First-principles data

When TiHf2NbC4 (Pmm2) is calculated with DFT (PBEsol), the lowest optical-branch frequency at the BZ center (negative for an imaginary mode) is 144.4 cm-1, the total EPC strength λ is 0.421 and the mean free path of electrons at 300 K is 8.028 nm.